Crystal; Symmetry; System; Functional; Remark; Result
Ca2Ni; I4/mcm; on the lattice of Ca2Rh; DFT-HSE06; -; calculated band gap 0.00 eV
Ti4RuPd; P4/mmm, #123; -1% biaxial strain in the (001) plane; PET-MAD-S 1.6 (machine-learned potential); without LO-TO splitting; highest zone-center phonon frequency 316 cm⁻¹